{"compound": "monoclinic SrSeO3 (strontium selenite)", "space_group": "P21/m", "system": "(001) face, slab thickness = 12.5 Å", "method": "WC", "remark": "doubtful: it includes the strain energy of another functional's geometry", "surface energy [J/m2]": 0.35}